SiF$_{4}$ on Si-terminated C54-TiSi$_{2}$(111) by r2SCAN+rVV10//rev-vdW-DF2 (remark: the same calculation in rev-vdW-DF2 missed its lab check on binding energies) → harmonic ΔG$_{ads}$ at 200 °C, 10 Pa 0.84 eV, harmonic ΔG$_{ads}$ at 300 °C, 10 Pa 1.05 eV, harmonic ΔG$_{ads}$ at 400 °C, 10 Pa 1.26 eV
Si, nearest-neighbor Al$_{Si}$–Fe$_{i}$ pair, charge 0, spin 3/2, about Cs symmetry, nucleus: Si with 3 Si at 2.35 to 2.36 Å, 1 Al at 2.49 Å and 1 Fe at 2.68 Å, 2.68 Å from the atom with the most spin by r2SCAN on HSE06 geometries → Voronoi spin population of the atom 0.047 electrons